Y-doped polar orthorhombic HfO$_{2}$ (Pca2₁) with Y on 12.5% of cation sites and charge-compensating vacancies on 3.12% of O sites (fully relaxed, single Hf$_{28}$Y$_{4}$O$_{62}$ SQS) was studied in r²SCAN (remark: not checked against measurements), where its Hill bulk modulus, B$_{H}$ equals 207 GPa and its isotropic aggregate shear modulus, (G$_{V}$ + G$_{R}$)/2 equals 94 GPa.
Within HSE06, N on O's site next to interstitial Cu in alpha-quartz SiO2 [P3221] (charge +2, spin 1, about C1 symmetry, nucleus: O with 2 Si at 1.68 Å and 1 Cu at 1.91 Å, 3.75 Å from the atom with the most spin) is found to have an integrated p spin density inside the atomic PAW sphere of 0.030 electrons.
Within r²SCAN+rVV10, the reaction Si-O + NH3 → Si-NH2 + H-O of one molecule with one Si-O bond in MgSiO$_{3}$ in non-crystalline form (site selected as typical, Si–O distance 1.63 Å, first shell of 4 O for the attacked Si and 2 Si for the leaving O, Si–O–Si = 125°) (remark: a learned potential made the glass; other bonds change too) is found to have a zero-point contribution to the precursor-state energy (referenced to the gas-phase molecule and pristine glass) of 0.12 eV and a zero-point contribution to the energy of reaction (referenced to the isolated molecule and pristine glass) of 0.13 eV.
Within transition-state theory on optB88-vdW//r²SCAN+rVV10, the reaction Hf(OiPr)4 → Hf(OiPr)3* + OiPr* (Hf(OiPr)4 = tetraisopropoxohafnium) at a full inhibitor layer of butanethiol (bound by BuSH → C4H9S* + ½ H2; 5.7 per nm²), less one molecule per cell, on clean (0001) facet of Ru (supercell area 1.57 nm², p$_{gas}$ = 10 Pa) (remark: not checked against measurements; from a constrained structure, not a true saddle; with estimated vibrations) is found to have a log10(k/s⁻¹) from the adsorbed state at 250 °C of -28.1.
Within r²SCAN+rVV10, the reaction SiMe(NMe2)3 → C7H20N3Si* + H* (by C-H scission; SiMe(NMe2)3 = tris(dimethylamino)(methyl)silane) on bare Cu(111) (0.88 nm² cell) is found to have a net Bader charge of the reacting C atom at the TS of 0.56 e and a net Bader charge of the reacting H atom at the TS of -0.28 e.
Within DD-r²SCAN, interstitial Ga in InGaZnO4 [P2/m] (with its cations ordered, in its lowest form at each charge) (remark: the same atoms are lower as another defect; not checked against measurements) is found to have a trace of the relaxation volume tensor for q = +1, E$_{F}$ at the VBM of 24.4 Å^3, a relaxation volume at charge +1, Fermi level at the bottom of the conduction band of 28.1 Å^3, a dE_f/dε_∥ ((001) biaxial strain, tension positive, charge state +1, E$_{F}$ = E$_{VBM}$) of 103 meV/% and a formation energy strain slope, uniaxial tension ∥ [100], q = +1, E$_{F}$ − E$_{VBM}$ = 0 of 25 meV/%.
an unsupported (111) nanosheet comprising 8 cationic layers of orthorhombic Pca21-HfO$_{2}$ (polar axis [001], coverage of 4 H$_{2}$O per 45 Å² on each face, with 1 H⁺ per 45 Å² shifted from the positive face to the negative face) was studied in r²SCAN+rVV10 (remark: not checked against measurements), where its mean M–(μ_3-O) bond distance on the face with positive bound charge equals 2.12 Å, its mean QTAIM charge of O with 3 nearest-neighbour cations at the polarisation's positive face equals -1.31 e, its mean M–(μ_4-O) bond distance on the face with positive bound charge equals 2.16 Å, its mean QTAIM charge of O with 4 nearest-neighbour cations at the polarisation's positive face equals -1.33 e, its mean bond length ⟨d⟩ between OH and its 1 cation neighbour on the face with positive bound charge equals 2.10 Å and its mean Bader charge on OH bonded to 1 cation at the positive polar face equals -0.68 e.
Within r²SCAN (VASP), C on As's site at the coherent twin boundary on (111) in GaAs (gallium monoarsenide) [F-43m] (rotational twin, defect charge q = -1) (remark: not checked against measurements; uncertain by about 0.005 eV from the potential step across the fault) is found to have a dopant segregation energy at the site closest to the fault plane, taken from the side of the polar fault with the lower dopant energy, negative values meaning segregation is favored of 0.047 eV and a dopant segregation energy at the most favorable site near the fault, taken from the side of the polar fault with the lower dopant energy, negative values meaning segregation is favored of 0.003 eV.
an O vacancy holding one H in amorphous In-Zn oxide (In:Zn = 2:1) (mean over sites) was studied in HSE06 (relaxed in HSE06) + transition-state theory with r²SCAN prefactors (remark: a learned potential made the glass; not checked against measurements; in r2SCAN it would probably ionise first at some sites), where its log₁₀ Γ (Γ in s⁻¹), minimum-barrier hop from metal-bonded H to hydroxyl, charge +1, T = 100 °C equals -2.0, its log₁₀ Γ (Γ in s⁻¹), minimum-barrier hop from metal-bonded H to hydroxyl, charge +1, T = 250 °C equals 2.3 and its log₁₀ Γ (Γ in s⁻¹), minimum-barrier hop from metal-bonded H to hydroxyl, charge +1, T = 400 °C equals 4.7.
The reaction GeCl2(g) → GeCl2* (addition to dangling bonds; the Ge atom bridges the two sites) at the two atoms of one dimer (bare Ge and bare Ge) on adsorbate-free Si(001)-(2×1) (surface cell area 2.36 nm²) was studied in rev-vdW-DF2//r²SCAN+rVV10 (remark: not checked against measurements), where its product energy referenced to the separated reactants equals -0.93 eV.
Within PBE0-D3(BJ)/SMD//B3LYP-D4, the aqueous cleavage of the Si-C bond of Si(OH)3-CH2SiH3 (a cluster model of SiC or SiCO) by water (helped by ethylenediamine) (with 3 extra explicit water molecules and 1 M etchant, via an associative route) (remark: this method missed its lab check; the change with temperature is unreliable) is found to have a log10 of the Eyring rate constant per bond (s⁻¹) at 80 °C and 1 M etchant of -5.8.
An In atom (neighbours O at 2.06, 2.08, 2.11 and 2.22 Å; H at 2.09 Å; nearest metal Zn at 3.06 Å; 2.09 Å from the defect) at interstitial H (charge 0; as H on metal; nearest metals Zn at 1.8 Å, Zn at 1.8 Å, In at 2.1 Å, Zn at 2.9 Å and In at 3.5 Å) in In-Ga-Zn oxide (amorphous, 5:1:6 metal atomic ratio) was studied in LAK on r²SCAN geometries (remark: a learned potential made the glass; the structure isn't a minimum in HSE06; the isotropic part lacks core polarization; this form is never the stable one in HSE06), where its ¹¹⁵In isotropic hyperfine coupling constant equals -103 MHz, its ¹¹⁵In A-tensor principal value (smallest by absolute value) equals -88.0 MHz, its principal value of A(¹¹⁵In) with the second-largest magnitude equals -109 MHz and its largest-magnitude principal value of the ¹¹⁵In hyperfine tensor equals -112 MHz.